Calculated properties

crystal & space group & theory & result \\
\hline
gold aluminum telluride AuAl₂Te₄ & P3̄m1, No. 164 & r2SCAN+rVV10 & atomic volume 30.4 Å³ per atom \\
AlBeHgCuTe₄(001) surface & I4̄, No. 82 & r2SCAN+rVV10 & E_surf 0.51 J/m^2 \\